Formula & Symmetry & System & Theory & Remark & Substitution energy [eV] \\
\hline
orthorhombic Pt5PdZn2 & Pbam & mercury on the zinc site, site fraction 1/8 & r2SCAN-L & doubtful: it includes the strain energy of another functional's geometry & 1.54 \\
Ca2TaIr4Ga3 & C222 & Si substituting for Ga (4-fold site), 1 in 9 & MACE-MPA-0 (machine-learned potential) & - & -0.60 \\
fergusonite LaNbO4 & C2/c & Se substituting for Nb, 1 in 4 & vdW-DF2 & doubtful: it includes the strain energy of another functional's geometry & 9.34 \\
tetragonal LaRuPdSi2 & I-4m2 & barium on the lanthanum site, site fraction 1/9 & LDA & doubtful: it includes the strain energy of another functional's geometry & 1.56 \\
monoclinic Ta6W5Al & C2/m & zirconium on the tungsten site (site 3 of 3), site fraction 1/10 & PBEsol & - & 0.85 \\
monoclinic K2H6CoP2O8 & C2/m & nitrogen on the oxygen site (2-fold site), site fraction 1/16 & r²SCAN & - & 3.39 \\
tetragonal Na2NiH4 & I4/mmm & palladium on the nickel site, site fraction 1/9 & PET-OMat-S (machine-learned potential) & - & -0.35 \\
monoclinic Ti3Ni2Si4 & C2/m & cobalt on the nickel site, site fraction 1/8 & PBEsol & - & 0.14 \\
monoclinic Mg2AuGa2 & C2/m & lithium on the gold site, site fraction 1/6 & r²SCAN & - & 0.90 \\
A-site-ordered perovskite LaRu4Cu3O12 & - & nitrogen on the oxygen site, site fraction 1/24 & SevenNet-l3i5 (machine-learned potential) & - & 2.71 \\
AuCuSn2 & P1 & Ge substituting for Sn (site 3 of 6), 1 in 12 & PET-MAD-S 1.6 (machine-learned potential) & doubtful & 0.49 \\
rhombohedral Y3Tl & R-3m & tin on the thallium site, 1-in-9 doping, with +0.75% equibiaxial strain parallel to (111) & LDA & doubtful: it includes the strain energy of another functional's geometry & -0.81 \\
Ti5Si3 & P63/mcm & Li substituting for Ti (15-fold site), 1 in 20 & SevenNet-l3i5 (machine-learned potential) & - & 1.61 \\
TaCo2Al & Fm-3m & Ru substituting for Co, 1 in 16 & r²SCAN & - & -0.24 \\
tetragonal zinc orthotitanate & - & scandium on the titanium site, site fraction 1/4 & r²SCAN & - & 1.48 \\
In4NP2As & P1 & Fe substituting for In (site 3 of 4), 1 in 16 & PBEsol & - & 1.68 \\
monoclinic boron carbide (B4C) & Cm & gallium on the carbon site (site 1 of 3), site fraction 1/12 & GAM & doubtful: it includes the strain energy of another functional's geometry & 4.09 \\
monoclinic In3Ga2P5 & C2 & arsenic on the phosphorus site (site 1 of 3), site fraction 1/15 & PET-OMAD-S (machine-learned potential) & - & 0.10 \\
Pb3SnSe3Te & Amm2 & Ga substituting for Pb (next to 4 Se and 2 Te), 1 in 12 & LDA & doubtful: it includes the strain energy of another functional's geometry & 0.70 \\
orthorhombic InAlBP3 & Pmn2_1 & silicon on the indium site, site fraction 1/4 & PBEsol & doubtful & 0.22 \\
trigonal NiBiTe & P3m1 & phosphorus on the bismuth site, site fraction 1/9 & BLYP & doubtful: it includes the strain energy of another functional's geometry & 0.10 \\
stannite CZGSe & - & arsenic on the selenium site, site fraction 1/16 & r²SCAN & - & 0.90 \\
orthorhombic zinc silicon nitride & - & bismuth on the zinc site, site fraction 1/8 & GAM & doubtful: it includes the strain energy of another functional's geometry & 5.10 \\
Ti4N3 & Cmmm & Sn substituting for Ti (5-fold site), 1 in 16 & PBEsol & - & 5.85 \\
trigonal Ca3AuSn3Ge2 & P31m & scandium on the calcium site, site fraction 1/9 & r²SCAN & - & 0.45 \\
orthorhombic Cd2HgSe2Te & Imm2 & arsenic on the tellurium site, site fraction 1/5 & HSE06 & doubtful: it includes the strain energy of another functional's geometry & 1.69 \\
cubic spinel zinc gallate & - & selenium on the oxygen site, site fraction 1/16 & r²SCAN & - & 4.86 \\
tetragonal CaZrCu2 & P4/mmm & scandium on the zirconium site, site fraction 1/8 & SevenNet-l3i5 (machine-learned potential) & - & -0.47 \\
trigonal MgPbSnS3 & P3m1 & aluminum on the tin site, site fraction 1/4 & PET-OMat-S+D3(BJ) (machine-learned potential) & - & -0.08 \\
AlB2N3 & Pm & Sb substituting for N (site 4 of 6), 1 in 36 & PBEsol & doubtful: the cell isn't fully relaxed & 9.51 \\
orthorhombic BaNiGa2 & Cmcm & copper on the nickel site, site fraction 1/8 & PBEsol & - & 0.34 \\
tetragonal Ba5Hf4S13 & I4/mmm & rubidium on the barium site (site 2 of 3), site fraction 1/10 & PBEsol & - & 2.92 \\